Computed values

r2SCAN with HSE06 band edges gives a nitrogen-on-selenium substitution in ordered ZnTe0.2Se0.8 [I-4m2, #119] (Wyckoff position 4f (0, 0.5, 0.05), growth conditions most favorable for the defect) a formation energy in the 0 charge state with the Fermi level at the valence band maximum of 2.60 eV and a formation energy in the -1 charge state with the Fermi level at the valence band maximum of 2.68 eV.
r²SCAN gives the (100) surface of Nb9VO25 [I-4] (ending in O over Nb (out of NbO), O (out of NbO2), half a plane of O, NbO (out of NbO2), O (out of NbO) and O) an E_SS − E_V (filled surface states) of 0.46 eV and an isotropic surface stress f (tensile positive) of 2.0 N/m.
HSE gives a fluorine-on-oxygen substitution in Ba2HfO4 [I4/mmm, #139] (Wyck. 4e, frac. coords [0, 0, 0.16]) a (+1/0) thermodynamic transition level above the valence band edge of 4.85 eV and a donor ionization energy (+1/0) of 0.00 eV.
HSE gives PdGeF6(10-11) surface [R-3, #148] (top layer half a layer of Pd, then F, from the bulk band edges) an ionization energy of 10.64 eV.